DFT results

- Al_Rh at the asymmetric Σ75 (3 -4 0)/(2 -11 10) GB (θ = 52.2°) in CsCl-structured RhAl, 6.01 antisites per square nanometer, most stable of the structures examined: GGA-PBEsol (remark: not checked against measurements) average segregation energy per antisite atom relative to a substitutional site in bulk RhAl (negative if bound) -1.85 eV